Q: What does r²SCAN give for Nb4Co5Bi5 (I-4) (at 300 K)?
A: The cubic anharmonic force as a percentage of the harmonic force at classical thermal displacements is 12, the 100 × τ_4ph⁻¹/τ_total⁻¹ for heat-carrying modes is 3 and the percentage of lattice thermal conductivity from wave-like tunnelling is 2.